Computed values

With optB88-vdW//rev-vdW-DF2, we obtain for Rh(1,5-cyclooctadiene)* + O* → Rh(cyclo[CH2CH2CHCHCH2CHCHCH])* + OH* on the Rh(100) surface (cod: 1,5-cyclooctadiene) (remark: this method puts whole depositions too far uphill) a reaction energy (each species adsorbed separately) of 0.16 eV.